LDA run on CoAu₂Ag (space group #25), (001) in-plane biaxial strain of +0.5% finished: net magnetic moment = 0.44 μB/atom
PBEsol run on CuMnSb (space group #119), -4.5% axial strain along [100] at fixed cross-section finished: mean distance to the nearest neighbour = 2.535 Å, shortest distance from Cu to its first shell of neighbours = 2.535 Å, longest distance from Cu to its first shell of neighbours = 2.568 Å